Calculated properties

[rev-vdW-DF2] orthorhombic InB₇N₈ (space group Cmm2), at 4 GPa: lattice constant a = 5.312 Å, lattice constant b = 11.89 Å, lattice constant c = 4.567 Å, density = 3.485 g/cm³, mean distance to the nearest neighbour = 1.489 Å, shortest distance from In to its first shell of neighbours = 1.861 Å
[PBE+D3(BJ)] monoclinic PtZrS₄ (space group P2/m), -1.5% uniaxial strain along [010]: lattice constant a = 5.638 Å, lattice constant b = 3.554 Å, lattice constant c = 5.851 Å, density = 5.877 g/cm³, mean distance to the nearest neighbour = 2.448 Å, shortest distance from Zr to its first shell of neighbours = 2.545 Å
[rev-vdW-DF2] orthorhombic lead bromide (space group Pnma), -2% uniaxial strain along [100]: lattice constant a = 7.389 Å, lattice constant b = 4.494 Å, lattice constant c = 12.99 Å, density = 5.650 g/cm³, mean distance to the nearest neighbour = 3.041 Å, shortest distance from Pb to its first shell of neighbours = 3.041 Å; vs experiment: unstrained PbBr2 (orthorhombic, Pnma): density = 6.69 g/cm³ (298 K)
[r2SCAN] tetragonal WGeSi (space group I4mm), at 12 GPa: lattice constant a = 3.209 Å, lattice constant c = 7.874 Å, density = 11.65 g/cm³, mean distance to the nearest neighbour = 2.591 Å, shortest distance from Ge to its first shell of neighbours = 2.589 Å, longest distance from Ge to its first shell of neighbours = 2.640 Å
[PBEsol] tetragonal ZrTi₂SrO₆ (space group P4/mmm), at 4 GPa: lattice constant a = 3.833 Å, lattice constant c = 7.604 Å, density = 5.509 g/cm³, mean distance to the nearest neighbour = 2.048 Å, shortest distance from Sr to its first shell of neighbours = 2.710 Å, longest distance from Sr to its first shell of neighbours = 2.843 Å
[PBE] trigonal Mo₂CrVN₄ (space group P3̄m1), -2.4% biaxial strain in the (0001) plane (remark: doubtful): lattice constant a = 2.738 Å, lattice constant c = 11.02 Å, density = 8.143 g/cm³, mean distance to the nearest neighbour = 2.066 Å, shortest distance from N to its first shell of neighbours = 2.026 Å, longest distance from N to its first shell of neighbours = 2.164 Å
[PBE] cubic WCoSr₂S₆ (space group Fm3̄m): lattice constant a = 9.413 Å, density = 4.862 g/cm³, mean distance to the nearest neighbour = 2.532 Å, shortest distance from S to its first shell of neighbours = 2.326 Å, longest distance from S to its first shell of neighbours = 2.380 Å
[rev-vdW-DF2] VSn2S6 (space group P-3m1), at 3 GPa: lattice constant a = 3.532 Å, lattice constant c = 16.38 Å, density = 4.512 g/cm³, mean distance to the nearest neighbour = 2.502 Å, shortest distance from Sn to its first shell of neighbours = 2.545 Å, longest distance from Sn to its first shell of neighbours = 2.546 Å
[rev-vdW-DF2] hexagonal ReMoSe₄ (space group P6̄m2): lattice constant a = 3.305 Å, lattice constant c = 12.85 Å, density = 8.166 g/cm³, mean distance to the nearest neighbour = 2.537 Å
[r2SCAN] orthorhombic ordered In₀.₅Ga₀.₅Se (space group I222): lattice constant a = 6.558 Å, lattice constant b = 7.941 Å, lattice constant c = 8.022 Å, density = 5.445 g/cm³, mean distance to the nearest neighbour = 2.670 Å, shortest distance from Ga to its first shell of neighbours = 2.438 Å
[PBEsol] orthorhombic PtCo₃Fe₄ (space group Cmmm): lattice constant a = 6.380 Å, lattice constant b = 7.696 Å, lattice constant c = 3.800 Å, density = 10.60 g/cm³, mean distance to the nearest neighbour = 2.441 Å, shortest distance from Fe to its first shell of neighbours = 2.388 Å
[PBE] W5MoN6 (space group P-6m2), at 20 GPa: lattice constant a = 2.819 Å, lattice constant c = 17.19 Å, density = 15.43 g/cm³, mean distance to the nearest neighbour = 2.159 Å, shortest distance from W to its first shell of neighbours = 2.135 Å, longest distance from W to its first shell of neighbours = 2.176 Å
[PBEsol] luzonite-type InGa3P4 (space group P-43m): lattice constant a = 5.548 Å, density = 4.355 g/cm³, mean distance to the nearest neighbour = 2.388 Å
[PBE] rock-salt SnAs (space group Fm-3m): lattice constant a = 5.806 Å, density = 6.571 g/cm³, mean distance to the nearest neighbour = 2.903 Å; vs experiment: a = 5.681 Å (NaCl type)
[PBEsol] orthorhombic Nb₂CdZnO₇ (space group Imma): lattice constant a = 7.169 Å, lattice constant b = 7.304 Å, lattice constant c = 10.29 Å, density = 5.865 g/cm³, mean distance to the nearest neighbour = 2.015 Å
[LDA] monoclinic Sn₂Ni₃Sb₂ (space group C2/m), +1.5% uniaxial strain along [001]: lattice constant a = 12.00 Å, lattice constant b = 3.961 Å, lattice constant c = 5.247 Å, density = 8.967 g/cm³, mean distance to the nearest neighbour = 2.532 Å, shortest distance from Ni to its first shell of neighbours = 2.481 Å
[PBE+U] hexagonal Sn₄Pb₂V₆Gd (space group P6/mmm): lattice constant a = 5.562 Å, lattice constant c = 9.342 Å
[PBEsol] trigonal ZnHgCdS₃ (space group P3m1): lattice constant a = 4.006 Å, lattice constant c = 9.947 Å, density = 5.699 g/cm³, mean distance to the nearest neighbour = 2.424 Å, shortest distance from Cd to its first shell of neighbours = 2.494 Å, longest distance from Cd to its first shell of neighbours = 2.497 Å
[PBEsol] rutile-type iridium oxide: lattice constant a = 4.477 Å, lattice constant c = 3.156 Å, density = 11.77 g/cm³, mean distance to the nearest neighbour = 1.955 Å; vs experiment: a = 4.49, c = 3.14 Å (rutile), density = 11.7 g/cm³
[PBEsol] tetragonal Ti₂ZrBa₃O₉ (space group P4/mmm): lattice constant a = 4.057 Å, lattice constant c = 12.07 Å, density = 6.207 g/cm³, mean distance to the nearest neighbour = 2.156 Å
[PBE] tetragonal CrVPr₂O₆ (space group P4/mmm): lattice constant a = 3.868 Å, lattice constant c = 7.785 Å, density = 6.853 g/cm³, mean distance to the nearest neighbour = 2.092 Å
[PBE] tetragonal Al₈Fe₄Dy (space group I4/mmm): lattice constant a = 8.697 Å, lattice constant c = 5.020 Å
[r2SCAN] cubic CoTiLa₂O₆ (space group Fm3̄m), at 16 GPa: lattice constant a = 7.582 Å, density = 7.323 g/cm³, mean distance to the nearest neighbour = 2.051 Å, shortest distance from Co to its first shell of neighbours = 1.897 Å, longest distance from Co to its first shell of neighbours = 1.897 Å, change in volume = -8.954 %
[PBE] Y2TaNbO8 (space group Immm), at 10 GPa: lattice constant a = 6.412 Å, lattice constant b = 6.843 Å, lattice constant c = 7.000 Å, density = 6.268 g/cm³, mean distance to the nearest neighbour = 2.007 Å, shortest distance from Ta to its first shell of neighbours = 1.939 Å